Computed values

* F at O's lattice site in an m-HfO2(010) stack between TiN(001) electrodes, 2.1 Å from the electrode's outer plane at interface 1, at a site bonded to 3 Hf + 1 Ti, 9.4×10¹³ per cm²: LAK (remark: one site in one model; includes another atom's leaving its site; includes a wider rearrangement of the stack; only its sign was checked against measurements) ΔΦe, positive for increasing effective work function -0.21 eV
* interstitial H in a stack of orthorhombic Hf0.5Zr0.5O2 between TiN(111) electrodes, 1.8 Å from the electrode's outer plane at interface 1, 6.3×10¹³ per cm²: PBEsol (remark: one site in one model; the oxide holds a little charge at the Fermi level; only its sign was checked against measurements) ΔΦe, positive for increasing effective work function 0.00 eV
* Ti on Al's site in a stack of amorphous Al2O3 between Mo(110) electrodes, 2.6 Å from the electrode's outer plane at interface 1, at a site bonded to 4 O, 8.9×10¹³ per cm²: HSE06 (remark: one site in one model; another form of the defect shifts it differently; only its sign was checked against measurements) ΔΦe, positive for increasing effective work function -0.17 eV
* interstitial H in a stack of monoclinic HfO2(010) between W(110) electrodes with 5.6 more O per nm², 1.3 Å from the electrode's outer plane at interface 1, 9.4×10¹³ per cm²: r²SCAN (remark: one site in one model; only its sign was checked against measurements) ΔΦe, positive for increasing effective work function -0.02 eV
* Si-for-Hf substitution in a monoclinic HfO2(001) stack with TaN(001) electrodes on both sides, 2.5 Å from the electrode's outer plane at interface 1, at a site bonded to 1 N + 6 O, 7.5×10¹³ per cm²: LAK (remark: one site in one model; includes a wider rearrangement of the stack; only its sign was checked against measurements) ΔΦe, positive for increasing effective work function 0.06 eV
* O on C's site in a stack of amorphous HfO2 between Ti3AlC(001) electrodes, 2.0 Å inside the electrode from interface 1, at a site bonded to 6 Ti, 7.2×10¹³ per cm²: HSE06 (remark: one site in one model; run without spin; only its sign was checked against measurements) ΔΦe, positive for increasing effective work function -0.01 eV
* Mg on Zr's site in a stack of monoclinic ZrO2(010) between TiN(001) electrodes with 5.5 more O per nm², 3.2 Å from the electrode's outer plane at interface 1, in the monoclinic ZrO2, at a site bonded to 7 O, 9.2×10¹³ per cm²: HSE06 (remark: one site in one model; only its sign was checked against measurements) ΔΦe, positive for increasing effective work function 0.22 eV
* oxygen vacancy in a stack of a-Al2O3 between two TiN(001) electrodes, 3.5 Å from the electrode's outer plane at interface 2, in the amorphous Al2O3, at a site bonded to 3 Al, 8.6×10¹³ per cm²: LAK (remark: one site in one model; another form of the defect shifts it differently; only its sign was checked against measurements) ΔΦe, positive for increasing effective work function -0.04 eV